Simulation summary

single interstitial Ir atom in a-ZrSiO4, ground-state site in each structural model, averaged over models / PBEsol on r2SCAN geometries (remark: not checked against measurements; a learned potential made the glass) / ε(3+/+) − E_v 1.19 eV / ε(+/−) − E_v 2.71 eV
an O vacancy in amorphous In-Si-Zn oxide (In:Si:Zn = 3:1:2), mean over sites, Fermi level at the conduction band minimum, against ½O2 / HISS (remark: a learned potential made the glass; not checked against measurements) / formation energy at charge +2 3.95 eV
vacant O site with F introduced at the defect near the boundary between Al2O3 and (001)-oriented Ge, depth 0.4 Å into a-Al2O3 above interface 1, the upper Ge(001) face / DFT-HSE06 (remark: one site in one model; includes a wider rearrangement of the stack; the carrier is trapped on other atoms nearby; its rebonding leaves an atom further out short of a bond; not checked against measurements) / energy released on binding a free F atom, with the defect in charge state -2 both before and after 4.54 eV
amorphous In-Ga-O with In:Ga = 1:2, O atom (bonded to 1 In and 2 Ga; 2.32 Å from the defect) at an O vacancy with one H 3.6 Å away (charge -1; as H on metal; the missing O was bonded to 1 In and 2 Ga; the metals nearest to the vacant site are In at 1.5 Å, Ga at 1.7 Å, In at 2.5 Å, Ga at 3.0 Å and Ga at 3.3 Å) / DFT-r2SCAN (remark: not checked against measurements; a learned potential made the glass; metals trap two of the electrons, and in HSE06 such forms are almost never as stable as charge +1; without the cell's charged background, about 0.2 eV higher per unit of positive charge; with the core hole its sign may differ) / initial-state O 1s binding energy relative to the average for oxygen in the defect-free film -0.20 eV / O 1s binding energy shift without final-state effects, relative to the same atom in the absence of the defect -0.14 eV
unsupported (001) nanosheet comprising 6 cationic layers of m-ZrO2 (P21/c), 2×1 cell, bare, 2 Sc and 1 V_O per 54 Å² cell with Sc substituted for Zr, dopants in the outermost cation layer / PBEsol on r2SCAN+rVV10 geometries (remark: the same calculation in r2SCAN+rVV10 missed its lab check; the doped film is only metastable with the dopants in the middle; includes a rearrangement of a face with the dopants in the middle) / segregation energy from the film center, negative if favorable -0.644 eV per Sc
isolated Sn adatom at the B-type step (triangular microfacet) on Zn(0001) / r2SCAN+rVV10 (remark: this method missed its lab check on barriers) / hop barrier for an adatom attached at the step's foot, moving along the step 0.165 eV / activation energy for hopping down over the step edge, starting at the upper edge 0.764 eV / E_ex for descent of the step (from the upper edge) 0.297 eV
molybdenum disilicide (MoSi2) (I4/mmm), zirconium impurity atoms dissolved, rich limits from the elemental reference phases or the onset of spontaneous vacancy formation, neglecting secondary compound phases / DFT-r2SCAN (remark: this method missed its lab check; may not be converged with the cell's size; this route is in doubt) / Mo-rich equilibrium activation enthalpy of diffusion via V_Mo, with its most stable site as the zero of energy 10.04 eV / equilibrium E_a for Mo-vacancy-assisted diffusion from the ground-state site, Si-rich 8.61 eV
gaseous W(vinyl)Cl5, name: pentachloro(vinyl)tungsten / G0W0@ωB97X-D3(BJ)//ωB97X-D3(BJ) (remark: not checked against measurements) / binding energy of occupied level 1, counted from the highest, with levels of like energy grouped 10.4 eV / binding energy of occupied level 2, counted from the highest, with levels of like energy grouped 10.4 eV / binding energy of occupied level 3, counted from the highest, with levels of like energy grouped 11.0 eV / binding energy of occupied level 4, counted from the highest, with levels of like energy grouped 11.0 eV / binding energy of occupied level 5, counted from the highest, with levels of like energy grouped 11.6 eV / binding energy of occupied level 6, counted from the highest, with levels of like energy grouped 11.8 eV